Computed values

Formula & Symmetry & Functional & States at the Fermi level per eV per atom of its element (Pd 4d) & States at the Fermi level per eV per atom of its element (In 5s) & States at the Fermi level per eV per atom of its element (In 5p) & States at the Fermi level per eV per atom of its element (Sb 5s) & States at the Fermi level per eV per atom of its element (Sb 5p) \\
\hline
In₃Pd₁₂Sb & P4/mmm & DFT-r2SCAN & 0.60 & 0.18 & 0.17 & 0.041 & 0.28 \\